Simulation summary

r²SCAN-D4/SMD//B3LYP-D4 with 12 explicit outer waters run on reaction [Fe(H₂O)₆]³⁺ + C₃H₂O₄²⁻ ⇌ [Fe(C₃H₂O₄)(H₂O)₄]⁺ + 2 H₂O in aqueous solution, ligand, in any protonation state: malonate (remark: the same calculation in ωB97M-V/SMD missed its lab check; the method's mean absolute error on like measurements is 1.9 log units) finished: decadic logarithm of the complexation constant at 25 °C = 13.7
harmonic transition-state theory on r²SCAN+rVV10//rev-vdW-DF2 run on surface reaction CHCHCHCHCHCC* + O* ⟶ CCHCHCHCHCC* + OH* on the Mo(110) slab (remark: the same calculation in rev-vdW-DF2 missed its lab check on barriers) finished: log10 of the forward rate constant in s⁻¹ at 200 °C, per site at unit coverages = -3.0, log10 of the forward rate constant in s⁻¹ at 300 °C, per site at unit coverages = -0.2, log10 of the forward rate constant in s⁻¹ at 400 °C, per site at unit coverages = 1.7, log₁₀(k_−1/s⁻¹), reverse step, per site with θ = 1 for each reacting adsorbate, T = 300 °C = 6.7
ωB97M-V//PBE0-D3(BJ) run on gas-phase reaction Ga(NMe2)2(OH) → Ga(NMe2)2 + OH (remark: not checked against measurements) finished: BDE_298 = 434.9 kJ mol⁻¹, ΔGr at 298 K and 1 bar = 390 kJ mol⁻¹, ΔGr at 500 K and 1 bar = 359 kJ mol⁻¹, ΔGr at 700 K and 1 bar = 329 kJ mol⁻¹
r²SCAN on r²SCAN+rVV10 geometries run on OH-terminated α-cristobalite SiO₂(101) bearing 4.9 single Si–OH groups per square nanometer, O atom (in H3O3Si; bonded to 2 O) of the adsorbed product of the step O-SiH3* + O3 → O-SiH2(OOOH)* (earlier: SiH3(NiPr2) binds at O-H and loses NiPr2 as HNiPr2), adsorbate coverage of 0.61 per nm² (remark: the product may have lower forms) finished: ground-state QTAIM charge of O = -0.04 e
TASK run on a stack of pseudomorphic Si0.75Ge0.25 on Si(001), interface 1 (remark: the same calculation in HSE06 missed its lab check) finished: valence band offset (VBM of Si0.75Ge0.25 less that of Si) = 0.25 eV
DFT-HSE06 run on regular aluminum-oxygen bond near the interface of amorphous Al₂O₃ on amorphous InGaZnO₄, 0.8 Å into the amorphous Al2O3 from interface 2, total charge 0, reaction: Al-O + H2 → Al-H + H-O (remark: one path at one site in one model; not checked against measurements) finished: forward activation energy = 0.57 eV
r²SCAN+rVV10 run on single Mo atom on free-standing 1L 1H-MoS₂ with one S vacancy in the upper face at ε = +2% (biaxial tension) (remark: not checked against measurements; the top is a crossing of two electronic states) finished: penetration barrier from above, relative to the landing site = 2.81 eV, out-of-plane diffusion barrier across the sheet from the bottom side, from the landing site = 0.86 eV
DFT-r2SCAN run on amorphous In-Ga-Zn oxide (In:Ga:Zn = 1:1:4), O atom (bonded to 1 Ga and 2 Zn; 3.94 Å from the defect) at an O vacancy (charge +2; the missing O was bonded to 1 In and 3 Zn; nearest metals Zn at 1.9 Å, Zn at 2.1 Å, In at 2.2 Å, Zn at 2.5 Å and Zn at 3.6 Å) (remark: such values missed their lab check; a learned potential made the glass) finished: ¹⁷O QCC (C_Q) = 5.03 MHz, quadrupolar asymmetry = 0.31
DFT-r2SCAN run on Si2ON2 in Cmc21, interstitial Mg finished: net atomic charge of Mg from Bader analysis, defect charge state +2 = 1.77 e, net atomic charge of Mg from Bader analysis, defect charge state 0 = 1.75 e
r²SCAN on HSE06 geometries run on β-silicon nitride, Y incorporated on the Si sublattice (Y_Si), charge 0, spin 1/2, about Cs symmetry, nucleus: Si with 4 N at 1.65 to 1.78 Å, 3.72 Å from the atom with the most spin, mean of 2 alike finished: spin-up minus spin-down electron count in the atom's Voronoi cell = 0.000 electrons
DFT-PBEsol run on rocksalt titanium monocarbide in No. 225, H in an interstitial position (Hᵢ), at the energy minimum of the migration path (remark: a doubtful electronic state; not checked against measurements) finished: relaxation volume ΔV_rel = 2.5 Å^3
binary-encounter-Bethe (BEB) theory on Hartree-Fock orbitals with an ωB97M-V threshold run on gaseous AsBr, name: arsenic monobromide (remark: not checked against measurements) finished: electron-impact TICS at 70 eV = 8.14 Å², electron-impact TICS at 100 eV = 7.46 Å², electron-impact TICS at 200 eV = 5.43 Å², electron-impact TICS at 500 eV = 2.98 Å², electron-impact TICS at 1000 eV = 1.76 Å²
ωB97M-V//ωB97X-D3(BJ) run on gaseous Co(MeCp), name: (methylcyclopentadienyl)cobalt (remark: not checked against measurements) finished: vertical electron affinity = 0.56 eV, EA (adiabatic) = 0.64 eV, vertical detachment energy of the anion = 0.66 eV
r²SCAN+rVV10//rev-vdW-DF2 run on the reaction 5 Al(C2H5)3(g) + 4 Ti(CH3)Cl3(g) → TiAl(s) + 4 Al(C2H5)2(CH3)(g) + 3 TiCl4(g) + 7/2 C2H4(g) + 7/2 C2H6(g) (remark: this method missed its lab check, putting depositions too far uphill) finished: reaction energy (electronic) = 0.04 eV, reaction free energy ΔG(T = 200 °C, pi = 1 bar for each gas) = -3.07 eV, reaction free energy ΔG(T = 300 °C, pi = 1 bar for each gas) = -3.69 eV, reaction free energy ΔG(T = 400 °C, pi = 1 bar for each gas) = -4.29 eV
r²SCAN+rVV10 run on slab model of the orthorhombic Pbcn HfO₂ (100) surface (free-standing, 6 cation layers), indices based on a 4.9 × 5.7 × 5.2 Å unit cell, bare surfaces (remark: not checked against measurements) finished: mean bond length in cation plane 1 from each surface, averaged over both sides = 2.010 Å, mean bond length in cation plane 2 from each surface, averaged over both sides = 2.081 Å, mean bond length in cation plane 3 from each surface, averaged over both sides = 2.081 Å
DFT-r2SCAN run on dicopper oxide (Cu₂O) in No. 224, Ar in an interstitial position (Arᵢ) finished: net atomic charge of Ar from Bader analysis, defect charge state 0 = -0.06 e
LAK on r²SCAN geometries run on amorphous InGaZnO₄ cooled from the melt at 3 K/ps, Ga atom (bonded to 4 O; 3.15 Å from the defect) at an O vacancy (charge +2; the missing O was bonded to 2 In and 1 Ga; nearest metals In at 2.5 Å, In at 2.6 Å, Ga at 2.6 Å, Ga at 3.2 Å and Zn at 3.2 Å) (remark: such values missed their lab check; a learned potential made the glass) finished: ⁷¹Ga quadrupole coupling C_Q (eQV_zz/h) = 14.0 MHz
DFT-HSE06 run on α-gallium(III) nitride, vacancy–B complex (V_Ga–B_Ga), charge 0, spin 3/2, about C1 symmetry, nucleus: N with 3 Ga at 1.92 to 1.94 Å, 3.91 Å from the atom with the most spin finished: integrated p spin density inside the atomic PAW sphere = 0.519 electrons
scalar-relativistic PBE0 run on isolated neutral Ni–Br atom pair, lowest state found, referenced to the free atoms (remark: not checked against measurements) finished: energy relative to the separated atoms at R = 0.6 Å = 866.6 eV, energy relative to the separated atoms at R = 0.7 Å = 504.5 eV, energy relative to the separated atoms at R = 0.8 Å = 291.2 eV, energy relative to the separated atoms at R = 0.9 Å = 167.4 eV, energy relative to the separated atoms at R = 1 Å = 99.35 eV, energy relative to the separated atoms at R = 1.1 Å = 60.65 eV
r²SCAN with a full core hole run on a-In-Ga-O (cation ratio In:Ga = 3:1), O atom (neighbours Ga at 1.92 Å (which has 4 O), In at 2.07 Å (5 O), In at 2.24 Å (6 O)), no defects, quench #3, broadening = 1 eV, energy calibrated to expt. ZnO peak (remark: not checked against measurements; a learned potential made the glass) finished: O K-edge XAS peak cross-section (1st of 2 peaks) = 1.01 Mb, X-ray absorption cross-section σ at the 2nd of 2 O K-edge peaks = 0.92 Mb
r²SCAN+rVV10 run on amorphous SiBCN with 8% H (modelled as Si28B24N54C8H10), reaction Si-N + H2 → Si-H + H-N of one molecule with one Si-N bond, at one 1.75 Å bond picked as typical, with the attacked Si bonded to 4 N, and the leaving N to 1 B and 2 Si at angles of 109° and 129° to the bond, with the molecule beside it, before it reacts (remark: the glass is a bond-switching model) finished: q_Bader(attacked Si) = 3.08 e, Bader charge on the leaving N atom = -2.28 e, Bader effective charge of the attacking H atom from the molecule = 0.00 e, q_Bader(transferred H) = 0.00 e
B3LYP-D4/C-PCM with no outer waters run on [Hf(C₂H₃O₂)₂(OH)₂(H₂O)₂] species in an aqueous medium, pentagonal bipyramidal, singlet, ligand bound by 3 carboxyl O; ligand, in any protonation state: acetate finished: highest harmonic vibrational frequency = 3838 1/cm
ωB97M-V/SMD//B3LYP-D4 run on the second intermediate in the aqueous cleavage of the Ge-Ge bond of GeH(GeH3)2-GeH3 (a cluster model of germanium) by water, 3 further explicit waters, in pure water, direct path with no adduct; at this point: with the bond broken and a new group on the center finished: IAO atomic charge at the Ge centre = 0.53 e, intrinsic atomic orbital (IAO) charge of the departing germanium = -0.30 e, Ge–O Wiberg index for the newly created bond = 0.60
DFT-r2SCAN run on CsCl-type RuAl Σ3 (112)[11̄0] symmetric tilt boundary with Cl replacing Al, boundary loaded with 4.59 solute atoms per nm² finished: nearest-neighbor Cl-Ru distance (shortest) = 2.34 Å, nearest-neighbor Cl-Al distance (shortest) = 2.91 Å, net atomic charge of the Cl solute from Bader analysis = -0.56 e, segregation-induced normal expansion of the grain boundary, relative to the undecorated boundary = 0.07 Å
r²SCAN+rVV10 run on hydrogenated amorphous carbon with 36 atomic percent hydrogen (simulated as C₉₆H₅₄), one Xe atom, transition state at the bottleneck of one cell, ring of 17 C atoms, centered 1.47 Å from the nearest atom of the unperturbed glass, shortest contact Xe–H 2.27 Å (remark: the glass is a bond-switching model) finished: highest harmonic eigenfrequency of the guest with the glass immobilised = 180 1/cm, 2nd highest harmonic vibrational wavenumber of the guest in the rigid glass = 150 1/cm
ωB97M-V/SMD//B3LYP-D4 with no outer waters run on In(C₂H₃N₃)(OH)(H₂O)₄²⁺ (aq), octahedral, singlet, ligand bound by 1 ring N, protonated at ring N; ligand, in any protonation state: 1,2,4-triazole finished: highest occupied molecular orbital (HOMO) energy = -10.858 eV, lowest virtual orbital energy εL (possibly a diffuse state) = 0.059 eV, implicit solvation energy = -884.8 kJ mol⁻¹, dipole moment (origin at the center of mass) = 7.40 D
DFT (LDA) run on polar orthorhombic (Pca21) HfO2 with Gd on 6.25% of the cation sites and compensating vacancies on 1.56% of the O sites, (111) film at -2% biaxial strain, one quasi-random Hf30Gd2O63 cell, single domain, axis 1 the long one and 3 along the polarization as counted from fluorite (remark: not checked against measurements) finished: C11 = 439 GPa, C22 = 409 GPa, C33 = 391 GPa, C23 = 145 GPa, C13 = 157 GPa, C12 = 193 GPa
ωB97M-V/SMD//B3LYP-D4 run on second transition state in the aqueous oxidation of the Ge-H bond of Ge(OH)3-H by H2O2, 3 further explicit waters, etchant at 1 mol/L, multistep oxidation; at this point: H-O forms, Ge-H breaks and O-O breaks (remark: probably too high, as this functional overestimates saddles with a long O-O bond) finished: Wiberg bond index of the Ge–H bond to the leaving group = 0.61, IAO atomic charge at the Ge centre = 1.53 e, intrinsic atomic orbital (IAO) charge of the departing hydrogen = -0.06 e
DFT-r2SCAN run on amorphous phase of In-Ga-Zn-O with 2:1:1 cation stoichiometry, O atom (bonded to 3 In and 1 Ga; 2.90 Å from the defect) at an O vacancy holding one H (charge +1; as H on metal; the missing O was bonded to 2 In and 1 Ga; nearest metals In at 2.1 Å, In at 2.1 Å, Ga at 2.8 Å, Zn at 3.7 Å and Ga at 3.9 Å) (remark: not checked against measurements; a learned potential made the glass; includes a lasting rearrangement of the glass; without the cell's charged background, about 0.2 eV higher per unit of positive charge; with the core hole its sign may differ) finished: O 1s BE shift (initial state only) vs. mean O BE of the defect-free film = 0.61 eV, initial-state O 1s core-level shift (CLS) from the same atom's binding energy in the pristine structure = 0.22 eV
r²SCAN+rVV10//rev-vdW-DF2 run on HCl on the (0001) surface of cobalt (remark: the same calculation in rev-vdW-DF2 missed its lab check) finished: adsorption energy, with more negative values meaning stronger binding = -0.30 eV
HSE06+rVV10 on r²SCAN+rVV10 geometries run on single Au atom on suspended 1H-MoS₂ monolayer with a 21.8° 5-7 tilt grain boundary having S-S bonds (remark: the same calculation in r2SCAN+rVV10 missed its lab check) finished: binding energy at the most stable site, relative to the free atom (positive = bound) = 1.88 eV, ETS − E_free atom for penetration through the sheet = -0.74 eV, lowest-energy-site energy with respect to an adatom on the pristine monolayer = -1.08 eV, energy at the top of the pass-through path measured from the adatom state on the pristine monolayer = 0.06 eV
r²SCAN molecular dynamics run on free sheet of graphene, one impact of a neutral 35 eV Ar atom, incident along the normal, on a line that passes 1.10 Å from C at the top and 1.11 Å from C at the top, slab at 0 K (remark: not checked against measurements; one trajectory, not a mean) finished: final translational energy E_f of scattered Ar = 1.53 eV, retained energy fraction of reflected Ar = 4.4 %, polar exit angle θf of scattered Ar, measured from the normal = 20 °, deflection angle of the reflected Ar from its incoming direction = 160 °